{"compound": "the reaction cyclo[C(CH2O)CHCHCHCH]* → cyclo[C(CH2)CHCHCHCH]* + O* on Rh(100)", "method": "rev-vdW-DF2", "TS O···C distance (bond cleavage) [angstrom]": 2.22, "TS imaginary mode frequency with a frozen slab (absolute value) [cm-1]": 218, "total net Bader charge of the adsorbed species in the TS geometry [e]": -0.77, "ΔZPE‡ (forward) [eV]": -0.08}